Relaxed structures from a DFT study of an O vacancy near the interface of monoclinic ZrO2(001) on amorphous SiO2

They can include metastable forms and reference structures, such as a clean host or a free molecule. Learned potentials proposed many of the starting structures, and made any amorphous part.

A periodic cell (O355Si78Zr100, charge +2), relaxed in HSE06:
533
Lattice="11.6852 11.6515 0 -11.4247 11.6515 0 0 0 26.6745" pbc="T T T"
O 0.688 15.77 0.006
O -0.907 1.914 0.14
O 0.67 4.131 0.069
O 2.928 8.699 0.143
O -3.524 8.865 0.118
O 8.223 8.863 0.055
O -8.114 11.319 0.058
O 3.581 11.409 0.13
O -0.761 13.408 0.125
O 1.213 6.821 0.255
O 2.595 20.026 0.261
O 0.502 21.087 0.346
O -5.11 15.819 0.353
O 6.438 15.861 0.383
O -1.699 16.957 0.362
O -1.744 5.337 0.535
O 0.634 9.388 0.546
O -6.099 7.173 0.638
O -8.563 13.88 0.56
O 2.928 13.927 0.558
Zr -5.759 11.473 0.684
O -3.882 11.877 0.652
O 7.644 11.974 0.711
O 5.462 7.114 0.829
Zr 5.761 11.483 0.769
Zr -1.441 9.054 1.015
Zr 3.53 6.814 1.092
Zr 3.752 18.479 1.127
Zr -1.385 20.932 1.162
Zr 0.857 2.254 1.267
Zr -3.641 4.539 1.286
Zr 0.961 13.857 1.268
Zr -3.537 16.127 1.307
Zr -2.197 12.401 1.436
Zr 9.327 12.531 1.442
Zr -6.601 14.848 1.432
Zr 4.989 14.875 1.463
Zr 0.179 5.629 1.615
Zr -9.16 10.161 1.566
Zr 2.467 10.169 1.594
Zr 0.151 17.229 1.615
Zr -4.678 8.034 1.665
Zr 6.888 8.032 1.662
O 3.746 4.899 1.844
O -10.214 11.941 1.807
O 1.388 11.96 1.842
O -2.988 14.315 1.845
O -5.607 9.804 1.925
O 8.569 14.391 1.882
O 3.931 16.607 1.884
O -0.784 19.075 1.928
O 6.011 9.808 1.96
O -0.783 7.404 2.063
O -1.328 10.761 2.438
O 10.187 10.815 2.448
O -5.899 13.092 2.396
O 5.665 13.136 2.441
O -3.592 17.877 2.45
O -3.753 6.228 2.468
O 1.018 15.47 2.548
O 0.94 3.816 2.577
O -8.221 8.448 2.584
O 3.34 8.459 2.632
O 1.832 17.994 2.609
O -2.853 8.709 2.741
O -0.592 1.749 2.787
O 1.807 6.313 2.82
O 8.683 8.769 2.796
O -7.688 11.011 2.786
O 3.971 11.046 2.802
O -0.481 13.375 2.778
O -5.015 15.664 2.872
O 6.528 15.683 2.889
O -1.067 16.783 3.144
O -1.13 5.153 3.245
O 1.321 21.426 3.202
O 1.289 9.811 3.307
O -3.215 12.183 3.308
O 8.355 12.242 3.342
O -7.849 14.493 3.254
O 3.674 14.518 3.262
O -5.697 7.587 3.435
O 5.974 7.636 3.506
Zr 0.377 11.634 3.714
Zr -11.178 11.677 3.722
Zr -4.192 13.93 3.748
Zr 2.787 16.297 3.702
Zr -1.883 18.706 3.742
Zr 2.687 4.631 3.756
Zr -1.949 7.026 3.757
Zr -6.652 9.426 3.774
Zr 4.916 9.421 3.803
Zr 7.354 13.976 3.787
Zr -2.797 10.368 4.131
Zr -7.404 12.695 4.051
Zr 4.148 12.714 4.078
Zr 1.911 19.649 4.138
Zr -0.588 3.394 4.203
Zr -5.182 5.731 4.208
Zr 1.814 7.998 4.183
Zr 8.713 10.429 4.183
Zr -0.464 14.989 4.199
Zr -5.045 17.383 4.202
O -9.451 12.405 4.449
O 4.392 5.404 4.531
O -4.819 10.054 4.505
O 6.727 10.107 4.544
O 2.107 12.42 4.463
O -2.47 14.686 4.544
O 4.494 17.037 4.532
O -0.105 19.241 4.535
O -2.593 3.055 4.571
O -0.204 7.591 4.616
O 1.325 3.663 5.141
O -3.284 5.988 5.135
O -0.92 10.649 5.081
O 10.624 10.668 5.07
O -5.516 12.97 5.058
O 6.037 12.989 5.094
O 1.447 15.318 5.114
O -3.139 17.641 5.116
O -7.899 8.323 5.165
O 3.69 8.318 5.205
O 2.213 17.781 5.347
O -0.273 1.478 5.388
O 2.123 6.113 5.449
O -2.484 8.439 5.411
O -7.105 10.799 5.365
O 4.44 10.806 5.393
O -0.155 13.135 5.377
O -4.728 15.441 5.433
O 6.823 15.454 5.447
O -2.363 20.097 5.412
O -3.2 11.402 5.944
O -7.792 13.715 5.919
O 3.76 13.724 5.944
O -0.843 16.1 5.936
O 1.498 20.725 5.872
O -0.959 4.443 5.987
O 1.389 9.047 5.951
O 8.349 11.416 5.989
O 6.019 6.646 6.077
O -5.559 6.68 6.055
Zr 1.626 1.747 6.349
Zr -5.203 11.036 6.342
Zr 1.756 13.388 6.346
Zr -2.984 4.085 6.413
Zr 3.977 6.399 6.439
Zr -0.594 8.674 6.407
Zr 6.33 11.052 6.381
Zr -2.867 15.728 6.396
Zr 4.09 18.053 6.398
Zr -0.474 20.337 6.378
Zr 0.793 5.104 6.838
Zr -3.787 7.405 6.827
Zr -8.416 9.73 6.769
Zr 3.142 9.729 6.796
Zr -1.441 12.063 6.752
Zr 10.126 12.079 6.766
Zr -6.061 14.417 6.755
Zr 5.495 14.429 6.772
Zr 0.907 16.751 6.802
Zr -3.662 19.06 6.832
O -9.371 11.536 7.077
O 2.18 11.536 7.09
O 4.426 4.567 7.188
O -4.75 9.199 7.15
O 6.791 9.197 7.154
O -2.351 13.913 7.178
O 9.208 13.917 7.2
O 4.562 16.238 7.188
O 0.002 18.565 7.238
O -0.117 6.91 7.291
O -0.593 10.364 7.678
O -5.179 12.708 7.685
O 6.374 12.72 7.714
O 1.786 15.043 7.735
O -0.465 22.008 7.661
O 1.661 3.382 7.756
O -2.921 5.713 7.796
O -7.529 8.028 7.78
O 4.033 8.026 7.811
O -2.794 17.358 7.784
O 0.129 1.279 8.002
O -6.716 10.588 7.961
O 4.844 10.597 7.984
O 0.254 12.936 7.995
O -4.324 15.29 8.036
O 7.233 15.295 8.048
O 2.602 17.61 8.024
O 2.492 5.949 8.081
O -2.104 8.245 8.081
O -1.973 19.898 8.068
O 2.02 9.376 8.543
O -2.542 11.731 8.544
O 2.13 21.014 8.493
O 9.029 11.739 8.562
O -7.12 14.098 8.569
O 4.432 14.112 8.581
O -0.196 16.391 8.617
O -0.313 4.74 8.659
O -4.844 7.085 8.708
O 6.722 7.092 8.72
Zr -10.438 11.2 8.934
Zr 1.109 11.206 8.941
Zr 3.36 4.242 9.033
Zr -5.829 8.879 8.99
Zr 5.724 8.88 9.006
Zr -3.438 13.542 8.957
Zr 8.119 13.541 8.973
Zr 3.481 15.905 9.013
Zr -1.234 6.566 9.137
Zr -1.106 18.219 9.111
Zr -6.689 12.255 9.324
Zr 4.864 12.265 9.343
Zr 0.16 2.922 9.433
Zr -2.105 9.917 9.4
Zr 9.453 9.914 9.396
Zr 0.287 14.577 9.415
Zr -4.393 5.253 9.479
Zr 2.511 7.622 9.505
Zr -4.263 16.904 9.475
Zr 2.644 19.274 9.474
O -8.692 11.895 9.711
O 2.86 11.907 9.716
O -4.097 9.599 9.781
O 7.46 9.611 9.776
O -1.832 2.435 9.945
O -1.704 14.094 9.926
O -6.275 16.584 9.905
O 5.277 16.578 9.914
O 0.668 18.812 9.934
O 0.538 7.16 9.973
O -0.225 10.229 10.238
O -0.092 21.883 10.223
O -4.796 12.517 10.287
O 6.76 12.514 10.306
O 2.156 14.868 10.339
O 2.03 3.212 10.359
O -2.533 5.404 10.418
O -7.11 7.809 10.41
O 4.446 7.811 10.432
O -2.398 17.07 10.417
O 0.486 0.996 10.609
O -6.358 10.311 10.555
O 5.195 10.309 10.565
O 0.609 12.651 10.609
O -4.014 14.97 10.575
O 7.538 14.967 10.588
O 2.993 17.302 10.642
O 2.871 5.641 10.674
O -1.775 7.966 10.791
O -1.641 19.627 10.761
O 2.123 8.921 11.145
O -7.074 13.283 11.106
O 4.479 13.288 11.117
O 2.256 20.582 11.101
O 9.04 11.047 11.181
O -2.523 11.051 11.175
O -0.22 3.907 11.299
O -0.091 15.573 11.276
O -4.801 6.197 11.578
Zr -9.085 12.879 11.599
Zr 2.464 12.873 11.598
Zr -2.137 15.314 11.643
O -4.667 17.839 11.564
Zr -2.271 3.658 11.653
Zr 4.751 5.974 11.677
Zr -4.439 10.557 11.664
Zr 7.123 10.558 11.664
Zr 4.881 17.626 11.667
Zr 0.237 19.982 11.735
Zr 0.106 8.325 11.77
Zr -5.253 13.882 11.831
Zr 6.302 13.882 11.848
Zr -7.688 9.558 11.925
Zr 3.873 9.551 11.944
Zr -0.727 11.637 11.89
Zr 10.832 11.645 11.886
Zr 1.568 4.637 12.084
Zr 1.7 16.291 12.06
O 7.593 8.848 12.425
O -3.973 8.857 12.442
O -8.522 11.234 12.371
O 3.039 11.235 12.377
Zr -3.097 7.121 12.499
O -6.386 15.546 12.515
O 5.164 15.535 12.546
Zr -2.966 18.761 12.472
O 1.468 6.935 12.604
O 1.597 18.6 12.575
O -0.491 9.92 12.736
O -0.333 21.574 12.714
O 2.582 2.933 12.929
O -4.176 12.354 12.921
O 7.377 12.352 12.935
O -1.735 13.316 12.869
O 9.818 13.311 12.887
O 2.7 14.581 12.909
O -7.553 7.799 13.028
O 4.01 7.785 13.043
O -2.142 5.009 13.128
O -6.075 10.645 13.128
O 5.496 10.631 13.124
O -3.753 14.754 13.086
O 7.804 14.752 13.1
O -1.993 16.643 13.137
O -10.738 12.29 13.217
O 0.809 12.272 13.223
O -0.873 18.789 13.226
O 3.303 5.459 13.303
O -1 7.136 13.258
O 3.428 17.122 13.285
Si 2.724 6.948 13.621
Si -7.375 14.814 13.602
Si 4.159 14.786 13.606
Si 2.846 18.61 13.6
O 0.457 4.838 13.673
O -6.624 13.294 13.661
O 4.913 13.27 13.669
Si -3.135 13.381 13.698
Si 8.418 13.378 13.716
O 0.6 16.498 13.654
Si -0.897 5.635 13.98
Si -0.75 17.299 13.969
O 1.577 9.874 14.306
Si -6.381 11.74 14.284
Si 5.177 11.715 14.284
O 1.716 21.546 14.294
O -3.327 18.655 14.437
O -3.43 7.039 14.472
Si 0.82 11.342 14.537
Si -10.746 11.35 14.523
O 2.289 7.457 15.095
O -0.681 11.076 15.135
O 3.931 11.131 15.085
O 10.844 11.074 15.07
O -7.643 11.216 15.1
O -7.362 15.339 15.084
O 4.102 15.28 15.099
O 2.405 19.119 15.073
O -3.212 13.346 15.319
O 8.323 13.348 15.338
O -5.28 11.916 15.437
O 6.266 11.905 15.444
O -1.084 5.398 15.567
Si 1.618 8.852 15.582
O 9.067 9.127 15.624
O -0.889 17.116 15.569
Si 1.753 20.521 15.566
O -2.497 9.181 15.669
O -9.957 11.995 15.8
O 1.648 12.001 15.782
Si -3.234 7.741 15.903
Si -3.143 19.365 15.865
O 0.221 20.409 16.047
O 0.084 8.721 16.053
Si -1.102 9.843 16.113
Si -0.993 21.5 16.061
Si -8.65 11.193 16.345
Si 2.931 11.169 16.336
Si -4.51 13.038 16.294
Si 7.015 13.039 16.303
O 6.849 7.97 16.544
O -5.396 14.386 16.54
O 6.116 14.383 16.528
O -4.658 7.921 16.619
Si 4.729 15.24 16.578
Si -6.774 15.255 16.576
O -9.034 9.643 16.68
O 2.507 9.635 16.696
O 4.904 16.785 16.997
O -2.356 18.528 17.032
O 4.825 5.128 17.06
Si -1.189 5.866 17.106
O -2.382 6.945 17.052
Si -1.085 17.54 17.113
O -7.938 14.556 17.436
O 10.264 10.457 17.529
O 3.601 14.557 17.5
O 0.209 6.531 17.57
O -1.216 10.392 17.609
O -8.046 11.922 17.638
O 3.576 11.914 17.599
O -6.933 7.745 17.69
O -4.176 12.396 17.735
O 0.224 18.32 17.653
O 4.641 7.718 17.779
O 7.328 12.403 17.753
Si -5.452 8.388 17.927
Si 6.135 8.364 17.923
O -5.242 9.982 18.009
Si 4.304 17.873 18.044
Si 4.223 6.185 18.139
O 6.322 9.958 18.064
O -1.461 4.702 18.235
O -1.274 16.326 18.21
O 2.71 17.789 18.152
O 2.638 6.035 18.302
Si -8.368 13.332 18.374
Si 3.196 13.282 18.387
O 1.485 1.731 18.705
O 1.625 13.24 18.719
Si -4.486 11.182 18.79
Si 7.058 11.187 18.817
Si 1.294 18.122 18.837
Si 1.176 6.416 18.852
Si 10.113 10.739 19.095
Si -1.439 10.684 19.167
O 6.723 7.722 19.307
O -4.996 7.812 19.389
O -3.044 10.778 19.431
O 8.524 10.824 19.433
O 4.929 5.802 19.54
O -0.662 12.046 19.533
O 10.917 12.088 19.453
O 4.958 17.478 19.466
O 1.245 7.808 19.647
Si -0.817 4.422 19.723
O -7.439 13.431 19.677
O 4.097 13.366 19.707
Si -0.591 16.037 19.681
O 1.405 19.457 19.729
Si 0.359 1.515 19.849
O 0.551 5.287 19.828
O 0.779 16.901 19.761
Si 0.509 13.092 19.886
O -0.597 21.196 19.928
O -0.444 2.89 20.019
O -5.539 11.58 19.951
O 6.027 11.568 20.001
O -0.235 14.507 19.991
O -0.759 9.504 20.055
Si -5.521 6.547 20.247
Si 6.213 6.491 20.219
O -4.285 5.539 20.424
O -4.015 17.075 20.358
O -9.729 10.239 20.496
O 1.803 10.189 20.513
Si 0.826 20.716 20.526
Si 0.697 8.995 20.564
Si -6.594 12.531 20.71
Si 4.924 12.472 20.756
O -1.839 4.833 20.909
O -1.561 16.474 20.899
O 1.294 12.627 21.248
O -10.263 12.693 21.196
Si -3.005 16.668 21.547
Si -3.275 5.048 21.578
Si 2.183 11.31 21.632
Si -9.355 11.396 21.583
O 3.785 11.634 21.591
O -7.753 11.723 21.561
O -5.635 13.516 21.55
O 5.817 13.473 21.642
O -6.134 6.901 21.722
O 5.737 6.913 21.724
O 0.584 8.52 22.118
O 0.581 20.348 22.096
O -3.578 15.277 22.228
O 7.775 15.315 22.192
O 5.214 15.948 22.232
O -6.049 15.979 22.266
Si -5.088 14.701 22.479
Si 6.279 14.745 22.487
O -2.934 17.936 22.595
O -3.187 6.221 22.721
Si 5.177 17.451 22.847
Si 5.337 5.83 22.862
O -9.865 10.81 23.038
O 1.703 10.678 23.075
O 3.858 6.014 23.425
Si 0.867 21.195 23.431
Si 0.777 9.374 23.475
O 3.788 17.701 23.604
Si -3.663 18.514 23.928
O -5.4 5.83 24.021
O -0.678 9.785 24.037
O -5.272 14.079 23.981
O 6.182 14.227 24.029
Si -4.018 6.628 24.058
O -4.99 17.6 24.074
O 7.264 8.381 24.195
O -0.529 21.59 24.164
O -4.335 8.185 24.327
O 1.97 16.089 24.328
O 1.856 4.717 24.4
O -1.159 12.223 24.423
O 10.408 12.425 24.433
O -0.113 3.045 24.495
O 0.094 14.377 24.454
O -3.178 10.432 24.566
O 8.4 10.607 24.587
O -0.569 16.813 24.567
O 1.54 20.244 24.564
Si 3.359 5.185 24.721
O 1.401 8.487 24.681
O -7.817 13.072 24.689
O 3.708 13.182 24.73
O -0.607 5.567 24.847
Si -1.644 10.746 24.875
Si 9.916 10.968 24.927
Si 3.304 16.805 24.864
Si -6.524 14.053 24.984
Si 0.585 15.782 25.031
Si 0.478 4.415 25.133
Si 4.983 14.162 25.08
O -7.152 15.532 25.055
O -2.543 18.4 25.107
Si -0.3 1.688 25.297
O -3.206 6.059 25.341
Si 7.451 9.525 25.344
Si -0.147 13.065 25.306
O 4.363 15.647 25.3
Si -4.182 9.433 25.358
Si -1.229 17.736 25.681
Si -1.681 6.249 25.837
O -5.509 10.231 25.796
O 1.339 12.533 25.798
O -10.249 12.742 25.753
O 6.125 10.224 25.898
O 3.482 6.125 25.971
O -1.275 7.765 26.108
Si -8.615 12.706 26.055
Si 2.959 12.719 26.092
O 2.96 17.689 26.145
Si 1.203 19.948 26.1
O 0.088 18.67 26.205
Si 1.429 8.298 26.281
O -1.494 10.78 26.498
O -6.112 13.463 26.457
O 5.431 13.514 26.512
O 9.994 10.974 26.553
